First-principles data

Compound & Space group & Method & Calculated bandgap energy [eV] & experimental value \\
\hline
Ba$_{2}$TeBrCl$_{2}$ & #139 & hybrid DFT (HSE06) & 2.45 & - \\
LaY$_{4}$N$_{5}$ & #166 & DD-r2SCANH with spin-orbit coupling & 1.02 & - \\
Rb$_{2}$Te$_{3}$ & #36 & r2SCAN+rVV10 & 0.76 & - \\
lanthanum monoxide & #164 & DFT (PBE) & 0.00 & LaO (NaCl type, Fm-3m): band gap 0 eV (metallic, no gap) \\
CsTl$_{3}$F$_{4}$ & #160 & an optimally tuned hybrid with spin-orbit coupling & 4.76 & - \\
Ra$_{2}$BaPoO$_{6}$ & #12 & hybrid DFT (HSE06) & 3.42 & - \\
SnGe4Te5 & R3m & DFT (PBEsol) & 0.39 & - \\
MgBeSi$_{3}$C$_{4}$ & #156 & DFT (PBE) & 1.62 & - \\
metaboric acid & #146 & hybrid DFT (HSE06) & 8.76 & - \\
ordered K$_{0.4}$Na$_{0.6}$CdOF & #99 & DD-r2SCANH with spin-orbit coupling & 2.66 & - \\
tavorite-type lithium nickel fluorosulfate & - & r2SCAN+U & 4.62 & - \\
Na$_{2}$TiO$_{3}$ & #36 & DD-r2SCANH & 7.72 & - \\
Sn$_{6}$As$_{2}$Te$_{3}$ & #166 & rev-vdW-DF2 & 0.00 & - \\
potassium diiodoaurate & #140 & hybrid DFT (HSE06) & 3.73 & - \\
ordered Zr$_{2.5}$Ti$_{1.5}$MoCu & #99 & DFT (r2SCAN) & 0.00 & - \\
Ba$_{2}$SrUO$_{6}$ & #148 & DD-r2SCANH with spin-orbit coupling & 4.90 & - \\